Simulation summary

## Ga<sub>2</sub>O<sub>3</sub> with an amorphous structure, O atom (bonded to 3 Ga; to 4 Ga without the defect; 3.42 Å from the defect) at interstitial H (charge +1; as a hydroxyl; nearest metals Ga at 2.5 Å, Ga at 2.5 Å, Ga at 2.7 Å, Ga at 2.9 Å and Ga at 3.1 Å)
r2SCAN results
remark: such values missed their lab check; a learned potential made the glass
nuclear quadrupole coupling constant C_Q of ¹⁷O: 5.52 MHz
EFG tensor asymmetry: 0.34

## a-In-Zn-O (cation ratio In:Zn = 5:1), O atom (bonded to 4 In; 3.58 Å from the defect) at an O vacancy (charge 0; the missing O was bonded to 3 In; nearest metals In at 1.7 Å, In at 1.8 Å, In at 2.1 Å, In at 3.5 Å and In at 3.8 Å)
HSE06 on r²SCAN geometries results
remark: such values missed their lab check; a learned potential made the glass; it may ionize in a larger cell
nuclear quadrupole coupling constant C_Q of ¹⁷O: -2.57 MHz

## amorphous Ga-Zn oxide (Ga:Zn = 2:1), O atom (bonded to 3 Ga at 1.86 to 1.88 Å) (the 3rd highest in coupling of 3 such), defect-free, quenched sample 8
LAK on r²SCAN geometries results
remark: such values missed their lab check; a learned potential made the glass
nuclear quadrupole coupling constant C_Q of ¹⁷O: 4.85 MHz

## a-In–Ga–Zn–O with cation ratio In:Ga:Zn = 1:2:1, O atom (bonded to 2 Ga and 1 Zn; 3.34 Å from the defect) at interstitial H (charge -1; as a hydroxyl; nearest metals Zn at 2.5 Å, Ga at 2.5 Å, Ga at 2.6 Å, Zn at 2.9 Å and Ga at 3.1 Å)
LAK on r²SCAN geometries results
remark: such values missed their lab check; a learned potential made the glass; it may ionize in a larger cell; metals trap two of the electrons, and in HSE06 such forms are almost never as stable as charge +1; includes a lasting rearrangement of the glass
nuclear quadrupole coupling constant C_Q of ¹⁷O: 4.55 MHz

## a-In–Ga–Zn–O with cation ratio In:Ga:Zn = 10:1:1, O atom (bonded to 3 In and 1 Ga at 1.90 to 2.29 Å), undefected host, quenched structure no. 5
r²SCAN with semicore states results
remark: such values missed their lab check; a learned potential made the glass
nuclear quadrupole coupling constant C_Q of ¹⁷O: -1.62 MHz

## a-In–Ga–Zn–O with cation ratio In:Ga:Zn = 3:2:1, O atom (bonded to 1 In, 1 Ga and 1 Zn; 3.17 Å from the defect) at an O vacancy (charge 0; the missing O was bonded to 1 In, 1 Ga and 1 Zn; nearest metals Zn at 1.5 Å, Ga at 1.7 Å, In at 2.5 Å, In at 3.1 Å and Ga at 3.4 Å)
r2SCAN results
remark: such values missed their lab check; a learned potential made the glass
nuclear quadrupole coupling constant C_Q of ¹⁷O: 4.87 MHz
EFG tensor asymmetry: 0.85

## a-In-Ga-O (cation ratio In:Ga = 1:2), O atom (neighbours Ga at 1.88 Å (which has 5 O), In at 2.16 Å (5 O), In at 2.20 Å (5 O), Ga at 2.20 Å (5 O); 1.39 Å from the defect) at an O vacancy (charge 0; the missing O was bonded to 2 In and 2 Ga; nearest metals In at 1.8 Å, Ga at 2.1 Å, Ga at 2.1 Å, In at 2.6 Å and Ga at 3.3 Å)
r2SCAN results
remark: such values missed their lab check; a learned potential made the glass; the sign means little, as η is near 1
nuclear quadrupole coupling constant C_Q of ¹⁷O: -1.71 MHz
EFG tensor asymmetry: 0.94

## a-In–Ga–Zn–O with cation ratio In:Ga:Zn = 2:1:3, O atom (bonded to 1 In and 3 Zn; 2.78 Å from the defect) at interstitial H (charge +1; as a hydroxyl; nearest metals Zn at 2.2 Å, Zn at 2.4 Å, Zn at 2.4 Å, Zn at 2.5 Å and Zn at 3.2 Å)
r2SCAN results
remark: such values missed their lab check; a learned potential made the glass; includes a lasting rearrangement of the glass; the sign means little, as η is near 1
nuclear quadrupole coupling constant C_Q of ¹⁷O: -1.96 MHz
EFG tensor asymmetry: 0.92

## a-Ga-Zn-O (cation ratio Ga:Zn = 1:2), O atom (bonded to 1 Ga and 3 Zn; 3.63 Å from the defect) at an O vacancy with one H 3.9 Å away (charge -1; as H on metal; the missing O was bonded to 4 Zn; the metals nearest to the vacant site are Zn at 1.6 Å, Zn at 1.8 Å, Zn at 1.9 Å, Zn at 2.1 Å and Zn at 2.9 Å)
HSE06 on r²SCAN geometries results
remark: such values missed their lab check; a learned potential made the glass; it may ionize in a larger cell; metals trap two of the electrons, and in HSE06 such forms are almost never as stable as charge +1
nuclear quadrupole coupling constant C_Q of ¹⁷O: 1.93 MHz

## amorphous In-Zn oxide (In:Zn = 2:1), O atom (bonded to 3 In and 1 Zn at 1.98 to 2.30 Å) (the lower in coupling of 2 such), defect-free, quenched sample 6
LAK on r²SCAN geometries results
remark: such values missed their lab check; a learned potential made the glass
nuclear quadrupole coupling constant C_Q of ¹⁷O: 1.50 MHz

## a-In-Zn-O (cation ratio In:Zn = 1:3), O atom (bonded to 1 In and 3 Zn; 3.64 Å from the defect) at interstitial H (charge -1; as a hydroxyl; nearest metals In at 2.6 Å, Zn at 2.7 Å, In at 2.7 Å, Zn at 2.9 Å and Zn at 2.9 Å)
LAK on r²SCAN geometries results
remark: such values missed their lab check; a learned potential made the glass; it may ionize in a larger cell; metals trap two of the electrons, and in HSE06 such forms are almost never as stable as charge +1; includes a lasting rearrangement of the glass
nuclear quadrupole coupling constant C_Q of ¹⁷O: -2.20 MHz

## a-In-Zn-O (cation ratio In:Zn = 1:2), O atom (neighbours Zn at 1.96 Å (which has 4 O), In at 2.06 Å (5 O), In at 2.09 Å (6 O); 2.58 Å from the defect) at an O vacancy with two H 4.3 Å away (charge 0; as two H on metals; the missing O was bonded to 4 In; the metals nearest to the vacant site are In at 2.2 Å, In at 2.7 Å, In at 2.7 Å, In at 2.9 Å and Zn at 3.0 Å)
r2SCAN results
remark: such values missed their lab check; a learned potential made the glass; includes a lasting rearrangement of the glass; the sign means little, as η is near 1
nuclear quadrupole coupling constant C_Q of ¹⁷O: 3.57 MHz
EFG tensor asymmetry: 0.92